Calculations on the etch step (*N)2(*NH)Si(NH2) + COF2(g) → (*N)2(*NH)SiF + NH2(COF)(g) (COF2 replacing NH2) on β-Si3N4(0001) terminated with 6.0 NH2/nm² and 6.0 NH/nm² (surface unit cell of 1.50 nm²) with transition-state theory on RPBE//r2SCAN+rVV10 (remark: r2SCAN+rVV10 missed its lab check on barriers; a barrierless path may exist) yield a log10 of the rate in s⁻¹ at which a free site reacts over the barrier with the gas at 1 Torr, 25 °C of -14.8, a log10 of the rate in s⁻¹ at which a free site reacts over the barrier with the gas at 1 Torr, 250 °C of -8.4 and a log10 of the rate in s⁻¹ at which a free site reacts over the barrier with the gas at 1 Torr, 600 °C of -4.8.

With ωB97M-V/SMD//B3LYP-D4, we obtain for the hydrolysis of the Si-Si bond in SiH2(SiH3)-SiH3 (a cluster model of silicon) in aqueous solution (adduct-free direct route in pure H₂O, 3 explicit waters in addition to the reactants) (remark: this method missed its lab check) a relative Gibbs energy of the pre-reactive complex (25 °C, separated reactants as zero) of 19.4 kJ/mol, a Gibbs energy at 25 °C of the activated complex (forming Si···O, breaking Si···Si, transfer of 4 H) minus that of the isolated reactants of 130.7 kJ/mol and a ΔG of the product complex vs. separated reactants (25 °C) of -45.0 kJ/mol.

With rev-vdW-DF2, we obtain for the reaction Ti(C2H5)Br3* → Ti(C2H4)Br3* + H* on Al-terminated Al3Ti(110) (remark: this method puts whole depositions too far uphill) a reaction energy with each species adsorbed separately of 0.36 eV.

With r2SCAN+rVV10, we obtain for a free-standing (101) film of 3 cation layers cut from non-polar orthorhombic (Pbcn) Hf0.5Zr0.5O2 (indexed on a 4.9 × 5.7 × 5.2 Å cell, Hf and Zr in alternate planes, bare) (remark: not checked against measurements; the film left that phase as it relaxed, and what it became depends on the search) an effective coordination number CN_eff for cation plane 1, starting from the termination with the higher vacuum level of 5.4, an effective coordination number CN_eff for cation plane 2, starting from the termination with the higher vacuum level of 5.5 and an effective coordination number CN_eff for cation plane 3, starting from the termination with the higher vacuum level of 4.1.

With r2SCAN+rVV10, we obtain for one N2 molecule on free-standing single-layer graphene with one N-substituted nanopore (six C atoms of one ring removed, 6 edge C → N) (in its physisorption well on the way out) a maximum atomic displacement Δr_max within the membrane of 0.01 Å and a total m_spin of 0.00 Bohr magnetons.

With HSE06, we obtain for the B-S pair (BSi–SSi) in diamond cubic silicon (charge 0, spin 1/2, about C3v symmetry, nucleus: Si with 1 S at 2.33 Å and 3 Si at 2.34 to 2.37 Å, 4.37 Å from the atom with the most spin, mean of 3 alike) (remark: probably depends on the cell's size; the isotropic part lacks core polarization) a ²⁹Si A-tensor principal component of least magnitude of 0.15 MHz, an intermediate-magnitude principal value of the ²⁹Si hyperfine tensor of 0.24 MHz and a ²⁹Si principal hyperfine coupling constant of largest magnitude of -11.7 MHz.

Calculations on the reaction iPr-dad* → CH3CH(CH3)NCHCHNC(CH3)CH3* + H* on Ni/Si-terminated NiSi(111) (iPr-dad: 1,4-diisopropyl-1,4-diazabutadiene) with optB88-vdW//rev-vdW-DF2 (remark: the same calculation in rev-vdW-DF2 missed its lab check; the surface itself rearranges) yield an ETS − EIS, with the adsorbed reactant as initial state of 1.32 eV.

With r2SCAN-D4//ωB97X-D3(BJ), we obtain for the gas-phase DEA reaction MoO(NH2)2 + e⁻ → Mo(NH2)2 + O⁻ (remark: not checked against measurements; a ground state's spin is unsure) a thermochemical threshold at 0 K of 5.08 eV.

With HSE06 on r2SCAN geometries, we obtain for an O atom (bonded to 2 In and 2 Zn; 3.16 Å from the defect) at an O vacancy (charge +2; the missing O was bonded to 1 In and 3 Zn; nearest metals Zn at 2.0 Å, Zn at 2.0 Å, Zn at 2.3 Å, In at 2.4 Å and In at 3.3 Å) in amorphous InGaZnO_x (In/Ga/Zn molar ratio 1/1/2) (remark: such values missed their lab check; a learned potential made the glass; includes a lasting rearrangement of the glass) a nuclear quadrupole coupling constant C_Q of ¹⁷O of 2.45 MHz.

With HSE06 ΔSCF on r2SCAN+rVV10 geometries, we obtain for a C atom (in C3H7Cl2Si; bonded to 2 H and 2 C) of the adsorbed product of the step O-H* + Si(nPr)Cl3 → O-Si(nPr)Cl2* + HCl on hydroxylated m-HfO2(-111) with terminal and bridging OH coverages of 2.3 and 2.3 nm⁻² (coverage = 0.76/nm2) (remark: its lab check passed, but had no case like this; the product may have lower forms) a C 1s core ionization energy (relative to the vacuum level of the surface with no adsorbate, calibrated using one experimental peak) of 289.34 eV.

Calculations on F⁺ fragment ion production via e⁻ + SiHFI → SiHI + F⁺ + 2e⁻ in the gas phase with CCSD(T)//ωB97X-D3(BJ) (remark: not checked against measurements) yield a thermochemical threshold at 0 K of 22.34 eV.

Calculations on polar o-phase (Pca21) ZrO2 containing uncompensated O vacancies at a site concentration of 1.56% ((001) thin film biaxially strained by +2%, Zr32O63 simulation cell) with r2SCAN+rVV10 yield an effective coordination number around Zr of 6.5, a mean bond length at Zr sites of 2.157 Å, an effective coordination number around O of 3.3 and a mean bond length at O sites of 2.157 Å.

Calculations on a 3-atom In cluster on W(110) (unreacted with the surface) with RPBE (remark: the same calculation in r2SCAN+rVV10 missed its lab check) yield an energy of the heaped or upright form less the flat-lying form of 0.95 eV.

Calculations on gaseous RhHCl (name: chlorohydridorhodium) with ωB97M-V//ωB97X-D3(BJ) yield a GS spin multiplicity of 2.

With LDA, we obtain for LaLuO3 crystallized in a perovskite lattice (monodomain P21/m phase under -2% (001) epitaxial strain, pseudocubic axes chosen so that a ≤ b, 0 K, lattice vectors fixed) (remark: not checked against measurements) a ⟨εs⟩ of 29.2, a static k value in the film thickness direction of 31.2, a static relative permittivity along the a axis of 22.5, a static permittivity εb of 33.9 and a static dielectric constant along c of 31.1.

Calculations on the Fe–Fe pair (neutral atoms, isolated) (collision treated classically, repulsive wall only, lowest state found, as a function of relative translational energy) with scalar-relativistic LDA (remark: not checked against measurements) yield a MTCS at 100 eV of 2.85 Å², a MTCS at 300 eV of 1.83 Å², a MTCS at 1000 eV of 1.01 Å² and a MTCS at 3000 eV of 0.539 Å².

Calculations on a Ga atom (bonded to 4 O at 1.86 to 1.90 Å) (the lower in coupling of 2 such) in glassy Ga2O3 (quenched, defect-free, sample ID 3) with HSE06 on r2SCAN geometries (remark: such values missed their lab check; a learned potential made the glass; the sign means little, as η is near 1) yield a C_Q (e²qQ/h) of ⁷¹Ga of -17.5 MHz.

Calculations on substitutional Mo on the Si site (MoSi) in β-silicon carbide (neutral defect with 2 unpaired electrons, concentration 1 × 10²⁰ cm⁻³, T = 300 K, RTA) with PBEsol (partly with r2SCAN force constants) + T-matrix and Boltzmann transport (remark: the same calculation in r2SCAN missed its lab check; leaves out scattering by the defect's spin or reorientation; may not be converged in the phonon mesh; from a small supercell, whose images affect the defect strongly) yield a frequency below which phonons contribute 50% of κL of 2.9 THz and a phonon mean free path at 50% cumulative thermal conductivity of 370 nm.

Calculations on gaseous WCl5(OEt) (name: pentachloro(ethoxo)tungsten) with ωB97M-V//ωB97X-D3(BJ) yield a weight of W-centered 5d orbitals in the relaxed anion's excess-electron orbital of 64 %, a weight of Cl-centered 3p orbitals in the relaxed anion's excess-electron orbital of 33 % and an excess-electron orbital RMS radius (optimised anion) of 1.8 Å.

With harmonic transition-state theory on optB88-vdW//rev-vdW-DF2, we obtain for the reaction Al(CH3)(Cp)* → Al(CH3)* + (Cp)* on Al-terminated RuAl(100) (remark: the same calculation in rev-vdW-DF2 missed its lab check on barriers) a log10(k1/s⁻¹), forward step, T = 200 °C of 8.4, a log10(k1/s⁻¹), forward step, T = 300 °C of 9.4, a log10(k1/s⁻¹), forward step, T = 400 °C of 10.1 and a log10 of the reverse rate coefficient in s⁻¹ per surface site at 300 °C, for unit coverages of the reacting species of 11.1.

Calculations on single-atom P adsorbate on the mixed Al+Rh termination of RhAl(110) with r2SCAN+rVV10//rev-vdW-DF2 (remark: the same calculation in rev-vdW-DF2 missed its lab check) yield an E_f (vs. PH3(g), H2(g)) of -0.96 eV.

With PBEsol, we obtain for the rutile polymorph of TiO2 (I-4 phase, (001) film at 25% of the coherency strain on WO2, ideal rutile frame with a ≤ b) (remark: the same calculation in r2SCAN+rVV10 missed its lab check; r2SCAN+rVV10 missed a lab check of how strain shifts anatase's soft mode; undoped rutile TiO2 comes out much too soft) a frequency of the soft mode polarized along a of 106 1/cm, an ω_soft (E ∥ b) of 106 1/cm, a soft-mode frequency ωs in the c direction of 102 1/cm, a soft-mode fraction of the ionic dielectric constant along a of 0.39, a soft-mode dielectric strength normalised to the sum over all polar phonons (E ∥ b) of 0.39 and a fraction of the c-axis ionic permittivity due to the soft mode of 0.20.

Calculations on a Si interstitial (Si_i) in orthorhombic tantalum(V) nitride with HSE06 + a hydrogenic model with r2SCAN's band mass (remark: a lower state may be missing; this method missed its lab check) yield a (3+/4+) CTL above the VBM of 2.21 eV, a (3+/4+) CTL below the CBM of 0.06 eV, a (2+/3+) CTL above the VBM of 2.24 eV, a (2+/3+) CTL below the CBM of 0.03 eV, a (+/2+) CTL above the VBM of 2.26 eV and a (+/2+) CTL below the CBM of 0.01 eV.

Calculations on the gas-phase dissociative ionization e⁻ + ZnH(tBu) → Zn(tBu)⁺ + H + 2 e⁻ with CCSD(T)//ωB97X-D3(BJ) (remark: not checked against measurements) yield a thermochemical threshold at 0 K of 9.82 eV.

Calculations on the reaction Ru(tmm)(CO)3 → Ru(CO)3* + tmm* (Ru(tmm)(CO)3 = tricarbonyl(trimethylenemethane)ruthenium) at a full inhibitor layer of benzenethiol (bound by PhSH → C6H5S* + ½ H2; 5.4 per nm²), less one molecule per cell, on clean copper (111) surface (lateral cell area 1.48 nm², under 10 Pa of gas) with transition-state theory on rev-vdW-DF2//r2SCAN+rVV10 (remark: not checked against measurements; a lower path may exist; from a constrained structure, not a true saddle; includes a rearrangement of the surface; the final products' energy is unknown; the inhibitors move aside, over an unknown barrier; the top may be a constrained point on the way into the layer; with estimated vibrations) yield a log10(net TOF / s⁻¹) at 150 °C, without competing reactions of -48.8, a log10(net TOF / s⁻¹) at 250 °C, without competing reactions of -39.6 and a log10(net TOF / s⁻¹) at 350 °C, without competing reactions of -33.3.

Calculations on the metal atom (of those within 4 Å) whose 1s level changes most at an O vacancy (charge +2) in amorphous InGaZnO_x (In/Ga/Zn molar ratio 1/3/2) with r2SCAN ΔSCF (remark: not checked against measurements; a learned potential made the glass; most sites include a lasting rearrangement of the glass) yield a 1σ spread of the Zn 2p core-level binding-energy shift over 9 sites where that atom is Zn of 0.61 eV.

With ωB97M-V//ωB97X-D3(BJ), we obtain for gaseous YOBr (name: bromooxoyttrium) an O 2p character of the orbital vacated on vertical ionization of 72 %, a Br 4p character of the orbital vacated on vertical ionization of 14 %, an ionized-orbital character not attributable to occupied free-atom shells (vertical ionization) of 6 % and a r_rms of the orbital vacated on vertical ionisation of 1.7 Å.

With r2SCAN+rVV10, we obtain for the W_Se defect in freestanding single-layer 2H-WSe2 at −2% biaxial strain a lowest-energy charge state for a mid-gap Fermi level of 0.00 e.

Calculations on H on O's site in a stack of amorphous Al2O3 between Mo(110) electrodes with 6.2 more O per nm² (interface #1, 9.1 Å from the electrode's outermost atomic layer, in amorphous Al2O3, CN = 3 (Al), 8.9×10¹³/cm²) with HSE06 (remark: one site in one model) yield a charge state of the defect when the electrode sets the Fermi level of 1 e, a defect-induced gain in Bader electrons of the electrode of 0.48, a shortest interatomic distance from the H atom to a bonded neighbor, Al of 1.62 Å and a Bader charge of the H atom of -0.77 e.

With r2SCAN+rVV10//rev-vdW-DF2, we obtain for SiH2OC(CH3)(CHC(CH3)(O))(ads) → SiHOC(CH3)(CHC(CH3)(O))(ads) + H(ads) on Ir(211) (remark: not checked against measurements; a pose with a barely broken bond is lower) a reaction energy with each species adsorbed separately of -1.53 eV.

Calculations on polar orthorhombic (Pca21) ZrO2 with Ti on 6.25% of the cation sites ((111) film at -1% biaxial strain, one quasi-random Zr30Ti2O64 cell) with r2SCAN (remark: not checked against measurements) yield an a-axis length of 5.259 Å, a unit-cell parameter b of 5.031 Å and a lattice constant c of 5.064 Å.

With r2SCAN, we obtain for an O atom (bonded to 3 Ga and 1 Zn; to 3 Ga without the defect; 3.79 Å from the defect) at an O vacancy (charge 0; the missing O was bonded to 1 In, 2 Ga and 1 Zn; nearest metals In at 1.2 Å, Ga at 1.7 Å, Ga at 2.3 Å, Zn at 2.6 Å and In at 3.6 Å) in a-InGaZnO4 cooled at a rate of 270 × 10¹² K/s (remark: not checked against measurements; a learned potential made the glass; with the core hole its sign may differ) an initial-state contribution to the O 1s binding energy shift from the average over O atoms in the defect-free film of 0.02 eV and a ΔEB(O 1s, initial state) with respect to the same site in the defect-free cell of -0.10 eV.